{"compound": "InIrZrMg", "space_group": "F-43m", "system": "+1.5% axial strain in the [110] direction", "method": "MS2", "computed band gap [eV]": 0.7}